{"formula": "α-cristobalite SiO2(101) with 4.9 single silanols per nm²", "case": "reaction O-WCl5* + NH3 → O-WCl4(NH2)* + HCl (co-reactant's ligand exchange; following O-H* + WCl6 → O-WCl5* + HCl; the grafted W is bonded to one O of the surface), 1.63 nm² cell", "xc": "transition-state theory on RPBE//r2SCAN+rVV10", "remark": "r2SCAN+rVV10 missed its lab check on barriers; this method's largest rise lies between other states", "log10 of the rate of crossing the barrier in s⁻¹ (from the gas at 1 Torr, per free site, 100 °C)": -9.1, "log10 of the rate of crossing the barrier in s⁻¹ (from the gas at 1 Torr, per free site, 200 °C)": -6.6, "log10 of the rate of crossing the barrier in s⁻¹ (from the gas at 1 Torr, per free site, 300 °C)": -4.9, "log10 of the rate of crossing the barrier in s⁻¹ (from the gas at 1 Torr, per free site, 400 °C)": -3.7, "log10 of the rate constant of crossing the barrier in s⁻¹ (from the adsorbed state, 100 °C)": -3.4, "log10 of the rate constant of crossing the barrier in s⁻¹ (from the adsorbed state, 200 °C)": -0.1}